Simulation summary

We ran r²SCAN-D4//rev-vdW-DF2 on solid Nb(C7H7)(C5H4Me) (C7H7 has SMILES C1=CC=C[CH-]C=C1) (molecular crystal, space group P21/c, 4 formula units per primitive cell, hypothetical packing copied from the Ta analogue) (remark: the same calculation in rev-vdW-DF2 missed its lab check on differences between like compounds) and found that its sublimation energy excluding zero-point and thermal contributions is 92.3 kJ mol⁻¹, its sublimation enthalpy at 298 K from the static energy with a −2RT correction is 87.4 kJ mol⁻¹ and its van der Waals (D4) contribution to the static-lattice sublimation energy is 55.4 kJ mol⁻¹.

When a Cl atom (in Cl3Hf; bonded to Hf; one of 2 alike) of the adsorbed product of the step O-H* + HfCl4 → O-HfCl3* + HCl on hydroxylated monoclinic HfO2(001) surface (7.6 bridging OH/nm²) (adsorbate coverage of 0.95 per nm²) is calculated with HSE06 ΔSCF on r²SCAN+rVV10 geometries (remark: not checked against measurements; the product may have lower forms), the ΔBE(Cl 2p3/2) vs. Cl bonded to Hf in HfCl4(g) is -2.78 eV.

We ran DFT-r2SCAN on the Σ21 (4-21)[11-2] symmetric tilt grain boundary in bcc W (remark: not checked against measurements) and found that its work of decohesion to relaxed, pristine free surfaces is 5.09 J/m² and its ideal brittle fracture energy of the perfect lattice on the GB planes is 7.94 J/m².

We ran HSE06-D3(BJ)//r²SCAN+rVV10 on the reaction N-H* + RuO4 → N-RuO3(OH)* on β-Si3N4(0001) surface terminated with 6.0 Si-H and 6.0 NH groups per nm² (A = 1.50 nm² per cell) (remark: r2SCAN+rVV10 missed its lab check on barriers) and found that its apparent activation energy relative to the separated reactants is 1.05 eV.

We ran rev-vdW-DF2 on the surface reaction AlH(CH3)2* + RhCl(CO)2* ⟶ AlH(CH3)2Cl* + Rh(CO)2* on the Al/Rh-terminated RhAl(110) slab (remark: the barrier may be far too high, as the path may not begin at the reactant's lowest pose) and found that its Rh-Cl bond length in the transition state (breaking bond) is 2.60 Å, its transition-state Al–Cl distance for the bond being formed is 3.04 Å, its imaginary frequency of the transition state (magnitude, rigid slab) is 36 1/cm, its transition-state net Bader charge of the adsorbate is -0.88 e and its ZPE correction to the forward barrier is 0.00 eV.

We ran rev-vdW-DF2 on Co/Si-terminated CoSi(100) with adsorbed C2 and found that its q_Bader(ads) is -1.46 e, its ΔΦ_ads at an area of 1.17 nm² per adsorbate is 0.26 eV and its highest adsorbate normal-mode frequency (harmonic approximation) is 1425 1/cm.

We ran ωB97M-V//ωB97X-D3(BJ) on the gas-phase ion-pair formation e⁻ + P(OMe) → P⁻ + OCH3⁺ (rearranged) + e⁻ (remark: not checked against measurements) and found that its Eth (thermochemical, 0 K) is 9.71 eV.

When SiF(a) → F(a) + Si(a) on the CoSi2(111) surface terminated by Si is calculated with rev-vdW-DF2 (remark: the saddle has no imaginary mode on a rigid slab), the F-Si bond length in the transition state (breaking bond) is 1.93 Å, the transition-state net Bader charge of the adsorbate is -0.31 e and the ZPE correction to the forward barrier is -0.04 eV.

When dissociation of adsorbed cyclo[CH2CH2CH2CH2CH2CH2CHCH] into cyclo[CH2CH2CH2CHCH2CH2CHCH]* and H* on Ir(211) is calculated with RPBE//rev-vdW-DF2 (remark: not checked against measurements), the ΔE_rxn (species adsorbed separately) is 0.26 eV.

When SiH3(NMe2) adsorbed on bare bixbyite In2O3(111) (coverage 0.56 per nm², reacted: split into SiC2H8N (on In and O) and H (on O), 1 Si-H bond opened) is calculated with r²SCAN+rVV10 (remark: not checked against measurements; electrons probably enter the slab's conduction band, so it's sensitive to the cell and method; other products may be lower), the E_ads for reactive adsorption from the gas phase (negative if exothermic) is -3.16 eV.

We ran r²SCAN+rVV10//rev-vdW-DF2 on the reaction Ru(cyclo[C(CH2CH2)CHCHCHCHCH])(CH2CHCHCH2)* → Ru(CH2CHCHCH2)* + cyclo[C(CH2CH2)CHCHCHCHCH]* on Ru(10-15) (remark: this method puts whole depositions too far uphill; a bond is so stretched that an adsorbate may be little more than its pieces) and found that its ΔE_rxn (species adsorbed separately) is -0.60 eV.

When tetragonal (P42/nmc) HfO2 with B on 6.25% of the cation sites and compensating vacancies on 1.56% of the O sites (stress-free, one quasi-random Hf30B2O63 cell) is calculated with DFT-PBEsol (remark: the same calculation in r2SCAN+rVV10 missed its lab check; the tetragonal cell is distorted, and is tetragonal only on average), the orientationally averaged static dielectric constant, clamped cell is 29.2, the minimum principal value of the static relative permittivity tensor at fixed strain is 21.0, the median principal value of the static relative permittivity tensor, constant strain is 30.0 and the maximum principal value of the clamped static dielectric tensor (constant strain) is 36.7.